{"formula": "Hf₂IrB₂", "sg": "P4/mbm", "xc": "DFT (r2SCAN)", "mean net atomic charge of Hf from Bader analysis [e]": 1.73, "mean net atomic charge of Ir from Bader analysis [e]": -1.30, "mean net atomic charge of B from Bader analysis [e]": -1.08}
{"formula": "Pt₅Zn", "sg": "C2/m", "xc": "DFT (r2SCAN)", "mean net atomic charge of Pt from Bader analysis [e]": -0.15, "mean net atomic charge of Zn from Bader analysis [e]": 0.76}
{"formula": "Hf₄GeN₂", "sg": "Cmcm", "xc": "DFT (r2SCAN)", "mean net atomic charge of Hf from Bader analysis [e]": 1.48, "mean net atomic charge of Ge from Bader analysis [e]": -1.90, "mean net atomic charge of N from Bader analysis [e]": -2.00}
{"formula": "Mn₅Co₆Ru", "sg": "Cmmm", "xc": "DFT (r2SCAN)", "mean net atomic charge of Mn from Bader analysis [e]": 0.50, "mean net atomic charge of Co from Bader analysis [e]": -0.35, "mean net atomic charge of Ru from Bader analysis [e]": -0.40}
{"formula": "Ba2Cu4Te4O11Cl4", "sg": "P-1", "xc": "r2SCAN+U", "mean net atomic charge of Ba from Bader analysis [e]": 1.67, "mean net atomic charge of Cu from Bader analysis [e]": 0.93, "mean net atomic charge of Te from Bader analysis [e]": 2.34, "mean net atomic charge of Cl from Bader analysis [e]": -0.70, "mean net atomic charge of O from Bader analysis [e]": -1.24}
{"formula": "Cs₂Sn₃I₈", "sg": "C2/m", "xc": "r2SCAN+rVV10", "mean net atomic charge of Cs from Bader analysis [e]": 0.83, "mean net atomic charge of Sn from Bader analysis [e]": 0.99, "mean net atomic charge of I from Bader analysis [e]": -0.58}
{"formula": "Ni₁₄RhGa", "sg": "Amm2", "xc": "DFT (r2SCAN)", "mean net atomic charge of Ni from Bader analysis [e]": 0.00, "mean net atomic charge of Rh from Bader analysis [e]": -0.45, "mean net atomic charge of Ga from Bader analysis [e]": 0.49}
{"formula": "MnCu5", "sg": "Cmmm", "xc": "DFT (r2SCAN)", "mean net atomic charge of Mn from Bader analysis [e]": 0.70, "mean net atomic charge of Cu from Bader analysis [e]": -0.14}
{"formula": "La2AuSb", "sg": "Cmcm", "xc": "r2SCAN+rVV10", "mean net atomic charge of La from Bader analysis [e]": 1.52, "mean net atomic charge of Au from Bader analysis [e]": -1.43, "mean net atomic charge of Sb from Bader analysis [e]": -1.61}
{"formula": "Ti₃Zn", "sg": "Pm3̄m", "xc": "DFT (r2SCAN)", "mean net atomic charge of Ti from Bader analysis [e]": 0.54, "mean net atomic charge of Zn from Bader analysis [e]": -1.61}
{"formula": "Ba3Al2As4", "sg": "C2/c", "xc": "r2SCAN+rVV10", "mean net atomic charge of Ba from Bader analysis [e]": 1.35, "mean net atomic charge of Al from Bader analysis [e]": 1.96, "mean net atomic charge of As from Bader analysis [e]": -1.99}
{"formula": "Hf₃NiPt₂GaAl₂", "sg": "Amm2", "xc": "DFT (r2SCAN)", "mean net atomic charge of Hf from Bader analysis [e]": 1.74, "mean net atomic charge of Ni from Bader analysis [e]": -2.47, "mean net atomic charge of Pt from Bader analysis [e]": -2.74, "mean net atomic charge of Ga from Bader analysis [e]": -0.19, "mean net atomic charge of Al from Bader analysis [e]": 1.46}
{"formula": "Ce₂SnAt₂", "sg": "R3̄m", "xc": "r2SCAN+rVV10", "mean net atomic charge of Ce from Bader analysis [e]": 1.54, "mean net atomic charge of Sn from Bader analysis [e]": -1.78, "mean net atomic charge of At from Bader analysis [e]": -0.65}
{"formula": "Bi₂Sb₂Po₃Se₃", "sg": "R3m", "xc": "r2SCAN+rVV10", "mean net atomic charge of Bi from Bader analysis [e]": 0.93, "mean net atomic charge of Sb from Bader analysis [e]": 0.57, "mean net atomic charge of Po from Bader analysis [e]": -0.22, "mean net atomic charge of Se from Bader analysis [e]": -0.78}
{"formula": "HfBi₂", "sg": "I4/mcm", "xc": "r2SCAN+rVV10", "mean net atomic charge of Hf from Bader analysis [e]": 1.15, "mean net atomic charge of Bi from Bader analysis [e]": -0.57}
{"formula": "KTl2InBr6", "sg": "R-3", "xc": "r2SCAN+rVV10", "mean net atomic charge of K from Bader analysis [e]": 0.84, "mean net atomic charge of Tl from Bader analysis [e]": 0.72, "mean net atomic charge of In from Bader analysis [e]": 1.55, "mean net atomic charge of Br from Bader analysis [e]": -0.64}